Simulation summary

Crystal, Symmetry, Method, Formation energy from the elements [eV/atom]
Ba2La2O2Se3, "C2/m, #12", DFT-r2SCAN, -2.80
Be2HgZnS4, P3m1, DFT-r2SCAN, -0.82